Simulation summary

YSr$_{2}$AsO$_{6}$ (R-3), As-site Ge (Ge$_{As}$), 1 out of 4 by r2SCAN+D3(BJ)-ATM -> calculated largest gap near E$_{F}$ 4.599 eV, calculated energy gap between occupied and unoccupied states 0.000 eV
Li$_{3}$SbS$_{3}$ (R-3), Sb-site Si (Si$_{Sb}$), 1 out of 4 by GGA-PBEsol -> net spin magnetization integrated over the cell 1 μB, max. atomic spin moment m$_{s}$ 0.247 μB
ordered InP$_{0.375}$As$_{0.625}$ (R3m), neutral P on the In site (P$_{In}$) (site 2 of 8), 48-atom simulation cell by HSE (remark: doubtful) -> net spin magnetization integrated over the cell 0.500 μB, max. atomic spin moment m$_{s}$ 0.067 μB
InZr$_{3}$ (P6$_{3}$/mmc) by GGA-PBEsol (remark: without LO-TO splitting) -> maximum zone-center phonon frequency (no LO-TO splitting) 202 1/cm
HgCd$_{2}$Te$_{3}$ (Pmn2$_{1}$) by GGA-PBEsol -> volume 34.3 Å³ per atom
B11 TiAg (P4/nmm) by HSE -> density of states within about 0.4 eV of the Fermi energy 0.308 states/eV per atom
Sn$_{2}$InAu$_{4}$ (Pbam), Au-site Pt (Pt$_{Au}$) (next to 2 Au, 2 In and 3 Sn), 1 out of 16 by AM05 (remark: doubtful) -> density of states within about 0.4 eV of the Fermi energy 0.317 states/eV per atom
PtSn$_{2}$S$_{5}$Se (Cm), 2D slab, 2-layer slab by HSE06+D3(BJ) (remark: doubtful) -> IP 6.60 eV
In$_{2}$NAs (P1), neutral In vacancy (V$_{In}$) (site 6 of 6), 24-atom supercell, elemental reference states by PET-OMat-S+D3(BJ) (machine-learned potential) -> formation energy E$_{f}$ 4.12 eV
ReO$_{3}$(10-10) surface (P6/mmm), 9.3 Å thick layer by GGA-PBEsol -> density of states within about 0.2 eV of the Fermi energy 0.368 states/eV per atom
SrCa2Zn2Ga2 (R-3m), (11-20) surface, 11.2 Å film by HSE12 -> density of states within about 0.2 eV of the Fermi energy 0.339 states/eV per atom
Rh$_{6}$IrFe$_{2}$(001) surface (C2/m), 12.9 Å thick layer by GGA-PBEsol -> mean distance to the closest neighbouring atom 2.603 Å, slab thickness between the outermost nuclei 10.75 Å, smallest interatomic separation 2.572 Å
Co2Ni2Cu (P-3m1), (10-10) surface, 8.5 Å film by DFT-LDA -> vacuum work function 4.42 eV
CdNiLa$_{2}$Sb$_{4}$ (P-4m2), neutral Ni on the Cd site (Ni$_{Cd}$), 32-atom simulation cell by r²SCAN -> density of states within about 0.4 eV of the Fermi energy 0.557 states/eV per atom
Nb$_{3}$Sb$_{2}$Te$_{5}$ (I-43m), Sb-site Sn (Sn$_{Sb}$), 1 out of 8 by r²SCAN -> net spin magnetization integrated over the cell 1 μB, max. atomic spin moment m$_{s}$ 0.177 μB
Nb$_{2}$PdS$_{4}$Se$_{2}$ (C2/m) by r2SCAN+D3(BJ) -> density of states within about 0.2 eV of the Fermi energy 0.163 states/eV per atom
Ni$_{3}$Cr$_{3}$CaSr$_{2}$P$_{6}$ (F222) by GGA-PBEsol -> formation energy from the elements -0.82 eV/atom
FeAlGe (P4/nmm), (001) surface, 16.4 Å film by HISS -> vacuum work function 3.91 eV
BiSn$_{2}$In$_{9}$ (P4/mmm), neutral interstitial In (In$_{i}$), 24-atom simulation cell by GGA-PBEsol -> density of states within about 0.4 eV of the Fermi energy 0.475 states/eV per atom
GaRh$_{2}$Ir$_{4}$Mo (P4/mmm) by PET-MAD-S 1.6 (machine-learned potential) -> θ$_{D}$^el 409.0 K
Cr$_{2}$NbTaHf$_{2}$N$_{6}$ (C2) by MS1 (remark: doubtful: it includes the strain energy of another functional's geometry) -> mixing enthalpy with respect to C2/m HfNbCrN$_{3}$ and C2/m HfTaCrN$_{3}$ -2.718 meV/atom
thortveitite-type Ca2As2O7 (C2/m), (110) surface, 16.6 Å film by GGA-PBEsol (remark: doubtful: the cells may differ in a second way, such as a distortion that only some of them made, so their differences needn't come from the stated change) -> IP 6.65 eV
ScLaO$_{2}$Se (Cmcm) by HSE -> calculated band gap E$_{g}$ 3.12 eV
MgAsP (Pna2$_{1}$) by HSE -> mixing enthalpy with respect to Pna21 MgP$_{2}$ and Pna21 MgAs$_{2}$ 22.64 meV/atom